{"formula": "SnS-structured monolayer SnTe", "case": "relaxed from an initially polar configuration at a biaxial strain of -4%", "xc": "r2SCAN", "remark": "not checked against measurements", "lattice parameter in the armchair direction [Å]": 4.502, "lattice parameter in the zigzag direction [Å]": 4.325, "vertical distance between the topmost and bottommost atoms [Å]": 3.16, "cation off-centering along the armchair direction [Å]": 0.077, "in-plane 2D electric polarization [pC/m]": 106, "metal-ion effective charge averaged over its polar off-centering [e]": 8.4}
{"formula": "gas-phase reaction SiCl3(OH) → SiCl2(OH) + Cl", "xc": "CCSD(T)//PBE0-D3(BJ)", "BDE at 298 K [kJ mol⁻¹]": 464.6}
{"formula": "clean copper (111) surface", "case": "reaction AlMe2(OiPr) → C5H12AlO* + H* (by C-H scission; AlMe2(OiPr) = isopropoxodimethylaluminium) at a full inhibitor layer of butanethiol (bound by BuSH → C4H9S* + ½ H2; 6.1 per nm²), less one molecule per cell,, slab cell with a surface area of 1.48 nm²", "xc": "r2SCAN+rVV10", "remark": "an unconfirmed saddle; the inhibitors move aside, over an unknown barrier", "reacting C-H distance at the transition state [Å]": 1.88, "reacting H-Cu distance at the transition state [Å]": 1.73, "reacting C-Cu distance at the transition state [Å]": 2.14}
{"formula": "gas-phase reaction In(NEtMe)3 + H2S → In(NEtMe)2(SH) + HNEtMe", "xc": "ωB97M-V", "remark": "not checked against measurements; the reactants first form a complex; the barrier from the reactants' complex may be much higher", "ΔH^‡ at 298 K for one step, referenced to isolated reactants [kJ mol⁻¹]": -30.9, "one-step Gibbs free energy barrier at 298 K and 1 bar relative to the separated reactants [kJ mol⁻¹]": 19, "one-step Gibbs free energy barrier at 500 K and 1 bar relative to the separated reactants [kJ mol⁻¹]": 54, "one-step Gibbs free energy barrier at 700 K and 1 bar relative to the separated reactants [kJ mol⁻¹]": 88, "single-step activation entropy from isolated reactants at T = 298 K, p = 1 bar [J/(mol K)]": -167}
{"formula": "amorphous In-Ga-Zn oxide (In:Ga:Zn = 4:2:3)", "case": "O atom (bonded to 3 In and 1 Zn; 3.37 Å from the defect) at an O vacancy (charge +2; the missing O was bonded to 2 In, 1 Ga and 1 Zn; nearest metals Ga at 2.0 Å, In at 2.1 Å, In at 2.5 Å, Zn at 2.6 Å and Zn at 3.2 Å)", "xc": "r2SCAN", "remark": "not checked against measurements; a learned potential made the glass; without the cell's charged background, about 0.2 eV higher per unit of positive charge; with the core hole its sign may differ", "O 1s binding energy shift in the initial-state approximation, relative to the O mean in the pristine film [eV]": -0.22, "O 1s BE shift (initial state only, same atom, defective minus pristine) [eV]": 0.11}
{"formula": "clean Si(111)-(2×2) with adatoms", "case": "reaction Ge2H6(g) → GeH3* + GeH3* (dissociative adsorption; GeH3 goes to the Si rest atom and GeH3 to the Si adatom) at an adatom and the nearest rest atom (bare Si and bare Si), lateral cell area of 1.54 nm²", "xc": "RPBE//r2SCAN+rVV10", "remark": "not checked against measurements", "adsorption energy of the reactant before it reacts (negative values mean binding) [eV]": 0.22, "reaction energy relative to the separated reactants [eV]": -1.48}
{"formula": "Sc-doped layered hexagonal AlN (16.7% of cation sites, layers held flat)", "case": "in-plane lattice fixed to that of wurtzite (0001) at -1% biaxial strain, one Al₄₀Sc₈N₄₈ special quasirandom structure", "xc": "r2SCAN", "remark": "not checked against measurements", "lattice parameter a [Å]": 3.152, "c [Å]": 4.515}
{"formula": "bare W(110) vs. a-HfO₂ (6.7 OH/nm²)", "case": "initial uptake of (cyclopentadienyl)tris(dimethylamido)zirconium with no inhibitor, precursor pressure of 10 Pa", "xc": "transition-state theory on r2SCAN+rVV10 (no better than guessing on published processes)", "remark": "this method missed its lab check on sticking probabilities; first steps on ideal surfaces, not a film's selectivity; one patch of a glass that a learned potential made; this approach missed its lab check on selectivity; uptake on HfO2 may be too high; uptake on W(110) may be too high", "log10[uptake rate on W(110) / uptake rate on HfO₂] at 150 °C": 0.0, "log10[uptake rate on W(110) / uptake rate on HfO₂] at 250 °C": 0.0, "log10[uptake rate on W(110) / uptake rate on HfO₂] at 350 °C": 0.0}
{"formula": "reaction Ni(iPr-amd)* → Ni* + iPr-amd* on Ni-terminated δ-Ni2Si(100) (axes b < a < c)", "case": "iPr-amd: N,N'-diisopropylacetamidinate", "xc": "optB88-vdW//rev-vdW-DF2", "remark": "this method puts whole depositions too far uphill", "ΔEr (each adsorbed species calculated separately) [eV]": -0.04}
{"formula": "am-InGaZnO₄", "case": "O atom (bonded to 2 Ga and 1 Zn; 2.49 Å from the defect) at an O vacancy (charge 0; the missing O was bonded to 2 Ga and 2 Zn; nearest metals Ga at 1.4 Å, Zn at 1.6 Å, Zn at 2.3 Å, Ga at 2.4 Å and Zn at 3.5 Å)", "xc": "HSE06 on r2SCAN geometries", "remark": "such values missed their lab check; a learned potential made the glass", "¹⁷O QCC (C_Q) [MHz]": 4.68}
{"formula": "the reaction CH3CHCH* → CH3CCH* + H* on Al-terminated Al3Ta(110)", "xc": "harmonic transition-state theory on optB88-vdW//rev-vdW-DF2", "remark": "the same calculation in rev-vdW-DF2 missed its lab check on barriers", "log10 of the rate constant of the forward reaction in s⁻¹ at 200 °C": 1.4, "log10 of the rate constant of the forward reaction in s⁻¹ at 300 °C": 3.2, "log10 of the rate constant of the forward reaction in s⁻¹ at 400 °C": 4.6, "log10 of the reverse rate coefficient in s⁻¹ per surface site at 300 °C, for unit coverages of the reacting species": 8.0}
{"formula": "SiO₂/4H-SiC structure with polar interfaces", "case": "Si atom (bonded to 1 H at 1.48 Å and 3 C at 1.84 to 1.88 Å; bonded to the added H; 0.9 Å into the 4H-SiC from the interface at the Si face (0001) of 4H-SiC) at interstitial H (charge +1; 0.6 Å into the amorphous SiO2 from the interface at the Si face (0001) of 4H-SiC) in a stack", "xc": "HSE06 ΔSCF", "remark": "atoms' shifts narrowly missed their lab check; one small model of the interface; the frozen core made Si's shifts 12% too large in test molecules", "shift in the silicon 2p core-electron binding energy from its mean inside the pristine 4H-SiC [eV]": 0.43}
{"formula": "HZO", "sg": "#4", "case": "N dopant on an O site (N_O), ordered alloy, 2a site coordinated by 2 Zr, 1 Hf and 1 O at an average distance of 2.21 Å, chemical potentials set to those of the pure elements", "xc": "HSE06", "remark": "not checked against measurements", "ΔEf(q = 0) with the Fermi energy at the VBM [eV]": 5.38, "ΔEf(q = -1) with the Fermi energy at the VBM [eV]": 7.58}
{"formula": "bare W(110)", "case": "bis(ethylcyclopentadienyl)ruthenium adsorbed on a full inhibitor layer of butanethiol (bound by BuSH → C4H9* + S* + ½ H2; 2.7 per nm²), less one molecule per cell,, 1.48 nm² cell", "xc": "r2SCAN+rVV10", "remark": "not checked against measurements", "adsorption energy for molecular (undissociated) adsorption, negative if favourable [eV]": -1.56}
{"formula": "wurtzite aluminum nitride", "sg": "#186", "case": "Si dopant on an Al site (Si_Al)", "lab value": "AlN (P63mc): defect level below the conduction band = 250 meV, or 0.25 eV (for Si, donor ionization energy), defect level below the conduction band = 250 meV (for Si, donor, activation energy)", "xc": "r2SCAN with HSE06 band edges + a hydrogenic model with r2SCAN's band mass", "remark": "the host's gap may be too narrow; this method missed its lab check", "charge-state transition level (0/+) referenced to the VBM [eV]": 5.53, "charge-state transition level (0/+) under the CBM [eV]": 0.06}
{"formula": "zinc blende Al₀.₇₅Sc₀.₂₅N doped with 4.17% In on the cation sites", "case": "fully relaxed Al₃₄Sc₁₂In₂N₄₈ supercell, one special quasi-random structure", "xc": "HSE06 on r2SCAN+rVV10 geometries", "remark": "not checked against measurements", "relative energy with respect to the wurtzite phase [meV per formula unit]": 101.1}